First-principles data

Calculations on a C atom (in C9H17N2Zr; bonded to H, 2 C and Zr; one of 5 alike) of the adsorbed product of the step O-H* + ZrCp(NMe2)3 → O-Zr(C5H5)(NMe2)2* + HNMe2 on amorphous Ta₂O₅ with a surface OH density of 4.7 nm⁻² (coverage 0.79 per nm²) with r²SCAN ΔSCF on r²SCAN+rVV10 geometries (remark: its lab check passed, but had no case like this; one small patch, and a learned potential made the glass; the surface is metastable, as it has a lower form; the product may have lower forms) yield a core-level C 1s binding energy (from the vacuum level of the adsorbate-free surface, calibrated to one measured line) of 289.57 eV.